Ba4PdGa intermetallic (C2/c, No. 15) was studied in r2SCAN meta-GGA, where its states at the Fermi level per eV per atom of its element (Ba 5d) equals 0.53, its states at the Fermi level per eV per atom of its element (Pd 4d) equals 0.042, its states at the Fermi level per eV per atom of its element (Ga 4s) equals 0.014 and its states at the Fermi level per eV per atom of its element (Ga 4p) equals 0.57.